Calculated properties

* Zr$_{3}$Sn (space group Fm-3m), neutral Sn$_{Zr}$ defect (next to 8 Zr), Zr-rich environment, 32 atoms per supercell: DFT-PBEsol formation energy E$_{f}$ -0.82 eV